formula, case, method, remark, zinc-67 quadrupolar coupling C_Q [MHz], electric field gradient asymmetry parameter
amorphous InGaZnO4, "Zn atom (bonded to 4 O; 3.30 Å from the defect) at an O vacancy (charge 0; the missing O was bonded to 1 In, 1 Ga and 2 Zn; nearest metals Ga at 1.5 Å, Zn at 1.7 Å, In at 2.3 Å, Zn at 2.6 Å and Zn at 3.3 Å)", r2SCAN, such values missed their lab check; a learned potential made the glass, 17.6, 0.48